First-principles data

Compound & Symmetry & Functional & Formation energy [eV/atom] \\
\hline
Hf2TaVC4 & I4/mmm & PET-OMat-S (machine-learned potential) & -0.72 \\